## clean (110) surface of RuO2, HfCl4 adsorbed, cell footprint 1.18 nm²
r²SCAN+rVV10 results
remark: r2SCAN+rVV10's magnetism here may be an artefact
shortest Hf–O distance between the molecule and the surface (Hf in the molecule, O in the surface): 2.07 Å
shortest Cl–Ru distance between the molecule and the surface (Cl in the molecule, Ru in the surface): 2.38 Å
largest relative Hf–Cl bond length change (elongation) in the adsorbed molecule: 19 %
net Bader charge on the adsorbed molecule: 0.20 e

## TiN(111) capped by 1 ML O in the next-layer N positions, with one in three O bearing H, tetrakis(tert-butoxo)hafnium adsorbed, cell footprint 1.62 nm²
r²SCAN+rVV10 results
remark: a lower, reacted state exists
shortest Hf–O distance between the molecule and the surface (Hf in the molecule, O in the surface): 2.33 Å
shortest O–H distance between the molecule and the surface (O in the molecule, H in the surface): 1.48 Å
largest relative Hf–O bond length change (elongation) in the adsorbed molecule: 5 %
net Bader charge on the adsorbed molecule: 0.12 e

## bare a-HfO2, tetrakis(tert-butoxo)hafnium adsorbed, cell footprint 1.19 nm²
r²SCAN+rVV10 results
remark: crowded by its periodic images; one patch of a glass that a learned potential made
shortest Hf–O distance between the molecule and the surface (Hf in the molecule, O in the surface): 1.96 Å
shortest O–Hf distance between the molecule and the surface (O in the molecule, Hf in the surface): 2.18 Å
largest relative Hf–O bond length change (elongation) in the adsorbed molecule: 18 %
net Bader charge on the adsorbed molecule: -0.03 e